Q: What does HSE06+D3(BJ)//r2SCAN+rVV10 give for an adsorbed Ta6 cluster on an α-cristobalite SiO2(101) slab with areal densities of 2.4 nm⁻² for OSi(CH3)3 and 2.4 nm⁻² for OH (lowest form found, unreacted with the surface) (remark: the same calculation in r2SCAN+rVV10 missed its lab check; an atom lies within the surface; may include a change of the surface itself; rests on an intact structure that is metastable against reacting with the surface)?
A: The binding energy per atom against isolated adatoms (positive if bound) is 4.08 eV.

Task: estimate the HSE06+D3(BJ)//r2SCAN+rVV10 result for a 4-atom Fe cluster on β-Si3N4(10-10) with 4.5 NH2 and 4.5 NH per nm² (lowest form found, unreacted with the surface) (remark: the same calculation in r2SCAN+rVV10 missed its lab check; may include a change of the surface itself; an atom lies within the surface; rests on an intact structure that is metastable against reacting with the surface).
Answer: binding energy per atom against isolated adatoms (positive if bound) 0.75 eV